Computed values

Within rVV10, Rb<sub>Sr</sub> in SrH<sub>4</sub>N<sub>2</sub> [#70] (1 in 4) (remark: doubtful) is found to have a total magnetic moment per cell of 0.999 μB. Within DFT (PBEsol), Ag substituting for Rh in Ru2RhAl3 [P4/mmm] (1 in 4) is found to have a ΔE<sub>sub</sub> of 1.57 eV. Within PET-OMat-S (machine-learned potential), MnFe<sub>4</sub>PtNi<sub>2</sub> intermetallic [#8] is found to have a bulk modulus B<sub>0</sub> of 167 GPa. Lu<sub>Zr</sub> in m-ZrO<sub>2</sub> (25% Lu) was studied in DFT (r2SCAN), where its total magnetic moment per cell equals 1 μB and its largest single-site spin moment (m<sub>max</sub>) equals 0.310 μB. Fe<sub>Ag</sub> in Ag (1 in 27) was studied in DFT (PBEsol) (remark: doubtful), where its mean density of states in a window of roughly ±0.4 eV centred on E<sub>F</sub> equals 0.418 states/eV per atom, its total magnetic moment per cell equals 3.419 μB and its largest single-site spin moment (m<sub>max</sub>) equals 3.040 μB. Si substituting for Zn in ZnWO4 [P2/c] (1 in 4) was studied in DFT-LDA (remark: doubtful: it includes the strain energy of another functional's geometry), where its ΔE<sub>sub</sub> equals -0.27 eV. MgLaCd intermetallic [#63] was studied in PET-OMat-S (machine-learned potential), where its average volume per atom equals 26.9 Å³ per atom. Lu<sub>Sn</sub> in Ti<sub>5</sub>Sn<sub>3</sub> intermetallic [#193] (1 in 12) was studied in DFT (r2SCAN), where its mean density of states in a window of roughly ±0.4 eV centred on E<sub>F</sub> equals 0.896 states/eV per atom.